DFT results

LAK + Boltzmann transport gives fcc Cu(100) with one surface Cu vacancy per cell (102 Å² surface cell) (remark: the same calculation in r2SCAN missed its lab check) a diffusivity of surface scattering, 1 - p (0 if perfectly specular) of 0.178, a thickness-normalized surface resistivity contribution, Δρ·t per surface, thick film of 2.03 μΩ cm nm, a σ_diff per defect of 17.4 Å² and a Δ(ρt) relative to the clean surface, per defect per nm² of 1.99 μΩ cm nm.
r²SCAN+rVV10//rev-vdW-DF2 gives the reaction CHOH* → HCO* + H* on Mo(110) (remark: not checked against measurements) a Δ_rE for separately adsorbed species of -1.59 eV.
r²SCAN with semicore states predicts that an O atom (bonded to 3 In at 2.05 to 2.09 Å) in amorphous In2O3 (defect-free, quenched sample 4) (remark: such values missed their lab check; a learned potential made the glass) has a C_Q(¹⁷O) of 4.45 MHz.
LDA on r²SCAN+rVV10 geometries predicts that a substrate-free ZrO2 film with a thickness of 5 cation layers, cut parallel to the (111) plane of the polar Pca21 crystal (polar axis c, with 3 H2O taken up on each face per 46 Å² cell) (remark: the same calculation in r2SCAN+rVV10 missed its lab check; includes the effect of the field from its faces' net charge) has a [E(slab + n H2O) − E(bare slab) − n E(H2O)]/n of -1.643 eV.
r²SCAN+rVV10 predicts that the reaction N(g) → N(surface) on initially clean Ir(111) after adsorption of 3.9 N atoms per nm² (0.76 nm² cell) (remark: this method missed its lab check) has a ΔE_r averaged over coverage from 0 to this value of -5.04 eV.
PBEsol on HSE06 geometries gives the (Al(Si) + Ga(Si)) complex in silicon-I (charge -1, spin 1/2, about C3v symmetry, nucleus: Si with 4 Si at 2.35 to 2.36 Å, 5.83 Å from the atom with the most spin, mean of 3 alike) an integrated spin magnetization in the atom's Voronoi volume of 0.014 electrons.
r²SCAN+rVV10 gives the reaction Sn* + 4 F* + H2(g) → Sn vacancy + SnHF3(g) + HF(g) at a top Sn atom (originally bonded to 6 F) on SnF4(001) (1.65 nm² cell) (remark: this method missed its lab check on which materials etch) a ΔE_overall per atom removed of 4.70 eV.
RPBE//rev-vdW-DF2 predicts that the reaction Ti(N(CH3)2)2CpN* + H* → Ti(N(CH3)2)CpN* + HN(CH3)2* on N/Ti-terminated TiN(100) has an activation energy relative to the separately adsorbed reactants of 0.84 eV.